Calculated properties

formula	space group	system	functional	remark	result
crystalline MgF2	P42/mnm	etch reaction MgF2(s) + THF(g) → MgF2(THF)(g)	HSE06-D3(BJ)//r²SCAN+rVV10	only r2SCAN+rVV10 has a lab check's verdict	overall reaction energy per atom removed 2.95 eV
bare Co(0001)	-	Cl atom (bonded to Al, and to Co of the surface; one of 3 alike) of intact adsorbed AlCl3, coverage 1.19 per nm²	r²SCAN on r²SCAN+rVV10 geometries	at best metastable, as a reacted form is lower	Bader charge of Cl (ground state) -0.76 e; Bader charge of Cl (with the core hole, counting its charge) -0.08 e; adsorbate's gain of Bader electrons with the core hole (which overstates the charge transfer) 0.48
bare (10-10)-oriented GaN surface	-	ordered monolayer of the alcohol C4H10O (R-OH → RO* + H*, R = butyl, H* on a surface anion), coverage 4.06 molecules nm⁻², 2 per surface cell	rev-vdW-DF2	not checked against measurements	reaction energy per molecule (from the uncoated surface and the gas, negative if favourable) -2.68 eV; reaction energy per area (from the uncoated surface and the gas, negative if favourable) -10.9 eV/nm²
gaseous Co(NH2)(iPr-amd)	-	name: amido(N,N'-diisopropylacetamidinato)cobalt	binary-encounter-Bethe (BEB) theory on Hartree-Fock orbitals with an ωB97M-V threshold	not checked against measurements; its ionization threshold is unsure	total electron-impact ionization cross section at 50 eV 26.7 Å²; total electron-impact ionization cross section at 70 eV 28.9 Å²; total electron-impact ionization cross section at 100 eV 28.8 Å²; total electron-impact ionization cross section at 200 eV 23.7 Å²; total electron-impact ionization cross section at 500 eV 14.4 Å²; total electron-impact ionization cross section at 1000 eV 8.85 Å²
Ga_As defect near the interface between Al2O3 and As-terminated GaAs(001)	-	3.4 Å into the GaAs from interface 2, the lower As-terminated (001) face of GaAs against Al2O3, at a site bonded to 4 Ga, Fermi level at the VBM of GaAs, against α-Ga and grey As	HISS	one site in one model; a hybrid's energy for a metal is a doubtful reference; not checked against measurements	formation energy (charge -1) 2.96 eV; formation energy (charge -2) 3.95 eV
bare NiSi (010) substrate (Pnma axes, b < a, c)	-	Cl atom (bonded to Si, and to Ni of the surface) of intact adsorbed SiMe2Cl2, coverage 0.89 × 10¹⁴ cm⁻²	r²SCAN+rVV10	the thin slab distorts; the surface is metastable, as it has a lower form; at best metastable, as a reacted form is lower	bond length Cl-Si 2.09 Å; bond length Cl-Ni (to the surface) 2.48 Å; height above the adsorbate-free surface's top heavy atom 2.5 Å
a-GaZnO (Ga:Zn = 2:1)	-	O atom (bonded to 2 Ga and 1 Zn at 1.82 to 1.90 Å), non-defective cell, melt-quench realization 8	HSE06 on r²SCAN geometries	such values missed their lab check; a learned potential made the glass	quadrupole coupling C_Q of ¹⁷O 5.71 MHz
BPSG with an atomic ratio B:P:Si = 3:2:14 (modeled as Si28B6P4O75)	-	reaction Si-O + HBr → Si-Br + H-O of one molecule with one Si-O bond, at one 1.62 Å bond picked for a low transition state, with the attacked Si bonded to 4 O, and the leaving O to 1 B and 1 Si at an angle of 123° to the bond, at the transition state	r²SCAN+rVV10	the glass is a bond-switching model; a higher saddle may lie on the way	distance from the attacked Si to the leaving O 2.26 Å; distance from the attacked Si to the molecule's Br 2.28 Å; distance from the molecule's Br to the transferred H 2.36 Å; distance from the leaving O to the transferred H 0.97 Å
tetragonal (P42/nmc) phase of ZrO2 with cation-site Ta on 6.25% of cation sites and anion-site N on 3.12% of anion sites	-	cell and ions relaxed to zero stress, single Zr30Ta2O62N2 SQS cell	r2SCAN meta-GGA	the same calculation in r2SCAN+rVV10 missed its lab check	energy relative to the polar Pca21 phase 29.5 meV per formula unit
Si3H8 adsorbed on Si-terminated NbSi2(10-12) precovered with 16.3 F per nm²	-	1.53 nm² cell	rev-vdW-DF2	the surface itself rearranges; the layer rearranges into a lower form than its reference; it may split as it lands; the layer has a lower arrangement that the search missed; may include a further rebuilding of the surface	shortest bond from adsorbate H to surface Si 1.73 Å; longest Si-H bond length within the adsorbate 1.61 Å; Si-Si bond length within the adsorbate 2.35 Å
CoSi2	Fm-3m, #225	random substitution of cobalt by platinum, 12.1 defects per 100 lattice sites, i.e. 36% of the Co sublattice	DFT (PBEsol)	-	shortest distance from Pt to the nearest Pt 3.80 Å; shortest distance from Pt to the nearest Co 3.77 Å; shortest distance from Pt to the nearest Si 2.40 Å; shortest distance from Co to the nearest Co 3.74 Å; shortest distance from Co to the nearest Si 2.24 Å; shortest distance from Si to the nearest Si 2.46 Å
cubic SiC (3C, F-43m) with 6.25% of the carbon atoms replaced by selenium (3.0×10²¹ cm⁻³)	-	periodically repeated neutral dopants, lattice constants fixed at the undoped r2SCAN values, no SOC	LAK on r²SCAN geometries	the same calculation in HSE06 missed its lab check	optical effective mass of the electrons 0.451 m_e; unscreened plasma energy 4.30 eV
the reaction (CH3)2NNH2* → N(CH3)2* + NH2* on Rh(111) precovered with 1.3 hfac per nm²	-	1.57 nm² cell, hfac: hexafluoroacetylacetonate	optB88-vdW//rev-vdW-DF2	the same calculation in rev-vdW-DF2 missed its lab check on clean surfaces' barriers	activation barrier from the adsorbed reactant 0.57 eV
Ru	P63/mmc, #194	ordered substitutional alloy with Se occupying 1/16 of the Ru sites, neutral Ru15Se cell of symmetry Pm	DFT (PBEsol)	-	mean lattice constant a (of the host's cell) 2.696 Å; mean lattice constant c (of the host's cell) 4.286 Å
Ag	Fm-3m, #225	As substituting for Ag at the (111) coherent twin boundary	PBEsol on rescaled r²SCAN geometries (VASP)	not checked against measurements	segregation energy (on the site nearest the fault plane, negative if bound) -0.037 eV
adsorbed In_3 cluster on the clean (001) surface of C54-type TiSi2	-	best structure from the search, no reaction with the substrate	DFT (PBEsol)	the same calculation in r2SCAN+rVV10 missed its lab check; rests on an intact structure that is metastable against reacting with the surface; the thin slab distorts; the surface is metastable, as it has a lower form	binding energy per atom against isolated adatoms (positive if bound) 0.21 eV; energy to detach one atom as an isolated adatom 0.14 eV; binding energy per atom against free atoms (positive if bound) 2.84 eV